DFT results

When Ir(CH2CHCH2)(CO)3* dissociation into Ir(CO)3* and CH2CHCH2* on Ir(111) with 5.6 preadsorbed CO per nm² (A = 1.61 nm²) is calculated with harmonic transition-state theory on rev-vdW-DF2 (remark: this method missed its lab check on clean surfaces' barriers; a bond is so stretched that an adsorbate may be little more than its pieces; a ligand is bound by another atom than usual; an adsorbed state may be short-lived; the barrier may be far too high, as the path may not begin at the reactant's lowest pose; may be too fast, as any rise to the separated fragments isn't counted), the log10 of the forward rate constant in s⁻¹ (200 °C) is 0.7, the log10 of the forward rate constant in s⁻¹ (300 °C) is 2.9 and the log10 of the forward rate constant in s⁻¹ (400 °C) is 4.4.
We ran harmonic transition-state theory on rev-vdW-DF2 on the reaction Ru(cymene)(chd)* + O* → Ru(cymene)* + cyclo[CH(O)CH2CH2CHCHCH]* on Ru(10-15) (chd: 1,3-cyclohexadiene, cymene: p-cymene) (remark: this method missed its lab check on barriers; an adsorbate's ring lies on the surface, and has nearly left its metal; the barrier may be far too high, as the path may not begin at the reactant's lowest pose; only an estimate, as no saddle converged) and found that its log10 of the forward rate constant in s⁻¹ (200 °C, per site at unit coverages) is -3.9, its log10 of the forward rate constant in s⁻¹ (300 °C, per site at unit coverages) is -0.8, its log10 of the forward rate constant in s⁻¹ (400 °C, per site at unit coverages) is 1.4 and its log10 of the backward rate constant in s⁻¹ (300 °C, per site at unit coverages) is 5.5.
We ran harmonic transition-state theory on RPBE//rev-vdW-DF2 on (CH3)3CNH2(ad) → CH3C(CH2)(CH3)NH2(ad) + H(ad) on Cp/Rh(111) (Cp precoverage 1.9 × 10¹⁴ cm⁻²) (A = 1.57 nm²) (remark: may be too fast, as any rise to the separated fragments isn't counted; the reactant is unbound in this method, so this means little) and found that its log10 of the forward rate constant in s⁻¹ (200 °C) is 2.1, its log10 of the forward rate constant in s⁻¹ (300 °C) is 3.9 and its log10 of the forward rate constant in s⁻¹ (400 °C) is 5.1.
We ran harmonic transition-state theory on rev-vdW-DF2 on the reaction Ti(N(CH3)2)4* → Ti(CH3NCH2)(N(CH3)2)3* + H* on Si-terminated C54-TiSi2(111) precovered with 8.8 Si per nm² (A = 1.82 nm²) (remark: this method missed its lab check on clean surfaces' barriers; the search may have missed a lower arrangement of the layer; may be too fast, as any rise to the separated fragments isn't counted) and found that its log10 of the forward rate constant in s⁻¹ (200 °C) is 2.2, its log10 of the forward rate constant in s⁻¹ (300 °C) is 4.1, its log10 of the forward rate constant in s⁻¹ (400 °C) is 5.4 and its log10 of the reaction probability per collision from the gas (300 °C) is -2.6.